Task: estimate the ωB97X-D3(BJ) result for gaseous Zr(SiCl3)Cl3⁻ (doublet, anion of: trichloro(trichlorosilyl)zirconium).
Answer: maximum Cl–Zr–Si valence angle 115 degrees

Q: What does ωB97X-D3(BJ) give for gaseous Zr(SiH3)Cl3⁻ (doublet, anion of: trichloro(silyl)zirconium)?
A: The maximum Cl–Zr–Si valence angle is 115 degrees.